{"formula": "H-terminated Ge(100)-(2×1) (one H per dimer atom)", "case": "etch step (*Ge)2(*GeH)Ge(OH) + H2O(g) + NH3(g) → (*Ge)(*GeH)Ge(OH)2 + *GeH + NH3(g) (H2O breaking the Ge-Ge back bond, with NH3 as the proton's relay), 1.28 nm² supercell", "xc": "RPBE//r²SCAN+rVV10", "remark": "not checked against measurements", "energy change on co-adsorbing the two unreacted molecules (negative means bound) [eV]": -0.27, "energy of reaction for infinitely separated reactants and products [eV]": 0.85, "reaction energy before product desorption (relative to isolated reactants) [eV]": 0.91, "energy required to desorb the volatile reaction product [eV]": -0.06}
{"formula": "Si(100)-(2×1), with one OH and one H on each dimer, and every OH on the same side of the row", "case": "etch step (*Si)2(*SiH)Si(OH) + HF(g) + HF(g) → (*Si)2SiF(OH) + *SiH2 + HF(g) (HF breaking the Si-Si dimer bond, with a second HF as the proton's relay), 1.18 nm² cell", "xc": "rev-vdW-DF2//r²SCAN+rVV10", "remark": "not checked against measurements; the surface is metastable, as it has a lower form", "total co-adsorption energy of the two molecules in the initial state, negative for binding [eV]": -1.41, "reaction energy at infinite separation of both reactants and products [eV]": -1.30, "ΔE_rxn (separated reactants → separated products, most favourable site found) [eV]": -1.35, "ΔE from separated reactants to adsorbed products, prior to desorption [eV]": -1.78, "desorption energy of the gaseous reaction product [eV]": 0.48}
{"formula": "β-Si3N4(0001) with 6.0 NH2 and 6.0 NH per nm²", "case": "etch step (*N)2SiF2 + HF(g) + H2O(g) → (*N)SiF3 + *NH + H2O(g) (HF breaking the Si-N back bond, with H2O as the proton's relay; once the site has reacted with 1 HF; the site also has a dative bond to *NH2), 1.50 nm² cell", "xc": "HSE06-D3(BJ)//r²SCAN+rVV10", "remark": "not checked against measurements; a proton is already shared or passed in the adsorbed state", "total co-adsorption energy of the two molecules in the initial state, negative for binding [eV]": -1.26}
{"formula": "GaN(10-10) with each surface Ga terminated by one F and each surface N by one H", "case": "etch step *GaF + *N + HF(g) + HF(g) → *GaF-F + *N-H + HF(g) (HF splitting its H-F bond over GaF and N, with a second HF as the proton's relay), 0.99 nm² supercell", "xc": "r²SCAN+rVV10", "remark": "not checked against measurements", "energy change on co-adsorbing the two unreacted molecules (negative means bound) [eV]": -1.19, "energy of reaction for infinitely separated reactants and products [eV]": 0.17, "reaction energy before product desorption (relative to isolated reactants) [eV]": -0.18, "energy required to desorb the volatile reaction product [eV]": 0.35}
{"formula": "α-quartz SiO₂(10-10) with 7.6 vicinal silanols per nm²", "case": "etch step (*O)SiF3 + HF(g) + NH3(g) → *OH + NH3(g) + SiF4(g) (HF breaking the last Si-O back bond, with NH3 as the proton's relay; once the site has reacted with 2 HF), 1.31 nm² supercell", "xc": "HSE06-D3(BJ)//r²SCAN+rVV10 with a CCSD(T) cluster correction", "remark": "not checked against measurements; a proton is already shared or passed in the adsorbed state", "energy change on co-adsorbing the two unreacted molecules (negative means bound) [eV]": -1.50}
{"formula": "Si₀.₅Ge₀.₅(100)(2×1) with two H per dimer (one on each atom)", "case": "etch step (*Ge)(*Si)(*SiH)Ge(OH) + H2O(g) + H2O(g) → (*Ge)(*SiH)Ge(OH)2 + *SiH + H2O(g) (H2O breaking the Ge-Si back bond, with a second H2O as the proton's relay), Ge centre, starting bond lengths Ge–O 1.81 Å, Ge–Si 2.40 Å, Ge–Si 2.48 Å, Ge–Ge 2.45 Å, 2.40 Å bond cleaved, surface area per cell 1.22 nm²", "xc": "HSE06-D3(BJ)//r²SCAN+rVV10 with a ωB97M-V cluster correction", "remark": "not checked against measurements; one random arrangement of the alloy", "energy change on co-adsorbing the two unreacted molecules (negative means bound) [eV]": -0.92, "energy of reaction for infinitely separated reactants and products [eV]": 0.30, "reaction energy before product desorption (relative to isolated reactants) [eV]": -0.16, "energy required to desorb the volatile reaction product [eV]": 0.47}